{"compound": "amorphous indium-gallium oxide (3:1 In:Ga)", "system": "In atom (bonded to 6 O; 2.60 Å from the defect) at interstitial H (charge +1; as a hydroxyl; nearest metals Ga at 2.5 Å, In at 2.5 Å, In at 2.6 Å, In at 2.6 Å and In at 3.1 Å)", "method": "HSE06 on r2SCAN geometries", "remark": "such values missed their lab check, which had only other elements; a learned potential made the glass", "C_Q(¹¹⁵In) [MHz]": -223}
{"compound": "In2O3 (amorphous)", "system": "In atom (bonded to 5 O; 3.92 Å from the defect) at interstitial H (charge -1; as a hydroxyl; nearest metals In at 2.7 Å, In at 2.8 Å, In at 2.9 Å, In at 3.2 Å and In at 3.7 Å)", "method": "HSE06 on r2SCAN geometries", "remark": "such values missed their lab check, which had only other elements; a learned potential made the glass; metals trap two of the electrons, and in HSE06 such forms are almost never as stable as charge +1", "C_Q(¹¹⁵In) [MHz]": -151}
{"compound": "amorphous indium-gallium oxide (2:1 In:Ga)", "system": "In atom (bonded to 5 O; 3.33 Å from the defect) at an O vacancy holding one H (charge +1; as H on metal; the missing O was bonded to 2 In and 1 Ga; nearest metals Ga at 1.9 Å, In at 2.1 Å, In at 2.7 Å, In at 3.3 Å and In at 3.5 Å)", "method": "HSE06 on r2SCAN geometries", "remark": "such values missed their lab check, which had only other elements; a learned potential made the glass", "C_Q(¹¹⁵In) [MHz]": 149}
{"compound": "amorphous indium-zinc oxide (2:1 In:Zn)", "system": "In atom (bonded to 5 O at 2.12 to 2.25 Å), defect-free, quenched sample 4", "method": "LAK on r2SCAN geometries", "remark": "such values missed their lab check, which had only other elements; a learned potential made the glass", "C_Q(¹¹⁵In) [MHz]": 190}
{"compound": "amorphous In-Zn oxide (In:Zn = 5:1)", "system": "In atom (neighbours O at 2.09, 2.10, 2.14, 2.18 and 2.24 Å; nearest metal In at 3.17 Å; 2.1 Å from the defect) at an O vacancy (charge +2; the missing O was bonded to 4 In; nearest metals In at 2.1 Å, In at 2.4 Å, In at 2.6 Å, In at 3.1 Å and In at 3.1 Å)", "method": "LAK on r2SCAN geometries", "remark": "such values missed their lab check, which had only other elements; a learned potential made the glass", "C_Q(¹¹⁵In) [MHz]": 161, "electric field gradient asymmetry parameter": 0.51}